Calculated properties

Task: estimate the r²SCAN shifted to the HSE06 gap result for ordered NaBr₀.₅Cl₀.₅ (space group R3̄m).
Answer: direct absorption onset at α = 1 μm⁻¹ 5.57 eV, calculated excess of the optical onset over the energy gap 0.05 eV, direct absorption onset at α = 10 μm⁻¹ 6.70 eV, direct-transition absorption coefficient α(589 nm) 0.00 per μm and ideal solar cell efficiency for a 0.5 μm thick absorber with direct absorption only 0.0 %

Q: What does r²SCAN shifted to the HSE06 gap+SOC give for PbBAsO5 (space group P31)?
A: The direct absorption onset at α = 1 μm⁻¹ is 5.15 eV, the calculated excess of the optical onset over the energy gap is 0.20 eV, the direct absorption onset at α = 10 μm⁻¹ is 5.24 eV, the direct-transition absorption coefficient α(589 nm) is 0.00 per μm and the ideal solar cell efficiency for a 0.5 μm thick absorber with direct absorption only is 0.0 %.

Task: estimate the r²SCAN+U+rVV10 shifted to the HSE06 gap result for CsCrBr3 (space group C2/c).
Answer: direct absorption onset at α = 1 μm⁻¹ 2.85 eV, calculated excess of the optical onset over the energy gap 0.05 eV, direct absorption onset at α = 10 μm⁻¹ 4.88 eV, direct-transition absorption coefficient α(589 nm) 0.00 per μm and ideal solar cell efficiency for a 0.5 μm thick absorber with direct absorption only 3.6 %

Task: estimate the r²SCAN+rVV10 shifted to the HSE06 gap result for MgZn2Cl6 (space group Ibam).
Answer: direct absorption onset at α = 1 μm⁻¹ 6.05 eV, calculated excess of the optical onset over the energy gap 0.04 eV, direct absorption onset at α = 10 μm⁻¹ 6.61 eV, direct-transition absorption coefficient α(589 nm) 0.00 per μm and ideal solar cell efficiency for a 0.5 μm thick absorber with direct absorption only 0.0 %

Task: estimate the r²SCAN shifted to the HSE06 gap result for KNaNpO₃ (space group P2₁/m).
Answer: direct absorption onset at α = 1 μm⁻¹ 3.04 eV, calculated excess of the optical onset over the energy gap 0.10 eV, direct absorption onset at α = 10 μm⁻¹ 3.13 eV, direct-transition absorption coefficient α(589 nm) 0.00 per μm and ideal solar cell efficiency for a 0.5 μm thick absorber with direct absorption only 4.1 %

Task: estimate the r²SCAN+rVV10 shifted to the HSE06 gap result for Br₂EuHg (space group R3̄m).
Answer: direct absorption onset at α = 1 μm⁻¹ 3.15 eV, calculated excess of the optical onset over the energy gap 0.00 eV, direct absorption onset at α = 10 μm⁻¹ 3.21 eV, direct-transition absorption coefficient α(589 nm) 0.00 per μm and ideal solar cell efficiency for a 0.5 μm thick absorber with direct absorption only 3.1 %

Task: estimate the r²SCAN shifted to the HSE06 gap result for Cl₃NPr₄S₃ (space group P6₃mc) (remark: 4f levels left out).
Answer: direct absorption onset at α = 1 μm⁻¹ 4.10 eV, calculated excess of the optical onset over the energy gap 0.10 eV, direct absorption onset at α = 10 μm⁻¹ 4.24 eV, direct-transition absorption coefficient α(589 nm) 0.00 per μm and ideal solar cell efficiency for a 0.5 μm thick absorber with direct absorption only 0.0 %

Q: What does r²SCAN shifted to the HSE06 gap give for Ba3PuO6 (space group P21/c)?
A: The direct absorption onset at α = 1 μm⁻¹ is 4.16 eV, the calculated excess of the optical onset over the energy gap is 1.29 eV, the direct absorption onset at α = 10 μm⁻¹ is 4.22 eV, the direct-transition absorption coefficient α(589 nm) is 0.00 per μm and the ideal solar cell efficiency for a 0.5 μm thick absorber with direct absorption only is 1.4 %.